Crystal & Symmetry & System & Theory & Volume [Å3/atom] \\
\hline
YPSe$_4$ & P-1, no. 2 & - & rVV10 & 27 \\
LiTiNO & P-6m2, no. 187 & - & r2SCAN & 10 \\
InGa$_4$P$_4$Sb & R3m, no. 160 & - & PET-MAD-S 1.6 (machine-learned potential) & 23 \\
AgHg$_2$BSe$_4$ & I-4, no. 82 & (001)-plane biaxial strain: -1.6% & PBEsol & 23 \\